DFT results

An I atom (in ISi; bonded to Si) of reacted SiI4 (split into ISi (on Cu) and 3 × I (on Cu)) on pristine copper (111) substrate (surface coverage 1.14 nm⁻²) was studied in r2SCAN ΔSCF on r2SCAN+rVV10 geometries (remark: not checked against measurements; other products may be lower), where its initial-state part of the I 3d5/2 shift (relative to I bonded to Si in gaseous SiI4, after adding the adsorbate-free surface's work function) equals 0.15 eV.